Simulation summary

Within r2SCAN+rVV10, LuNi4Ga (F-43m) is found to have an energy of formation of -0.42 eV per atom.

Rh3P2 (P-4m2) was studied in r2SCAN+SOC, where its calculated band gap equals 0.00 eV.